LAK on r2SCAN geometries gives an H atom (neighbours Zn at 1.70 Å (which has 3 O), In at 1.92 Å (5 O); nearest O at 2.62 and 2.91 Å) at an O vacancy holding two H (charge 0; as two H on metals; the missing O was bonded to 2 In and 1 Zn; nearest metals In at 2.0 Å, Zn at 2.1 Å, In at 2.1 Å, Zn at 3.6 Å and Zn at 3.6 Å) in low-density amorphous InGaZnO4 (5.53 g/cm³) (remark: such values missed their lab check, which had only other elements; a learned potential made the glass) a quadrupole coupling C_Q of ²H of 0.071 MHz and a field-gradient asymmetry η of 0.04.